Compound  Space group  Functional  Volume [Å³ per atom]
trigonal Hf35TlSn3GeC28Sb10  P3, trigonal  DFT-r2SCAN  17